Simulation summary

polar orthorhombic (Pca21) ZrO2 with Ge on 6.25% of the cation sites, (111) film at +2% biaxial strain, one quasi-random Zr30Ge2O64 cell | r²SCAN+rVV10 (remark: the polar phase is strongly distorted) | average dynamical charge of Ge, Born (transverse): 4.46 e | average dynamical charge of Zr, Born (transverse): 5.36 e | average dynamical charge of O, Born (transverse): -2.65 e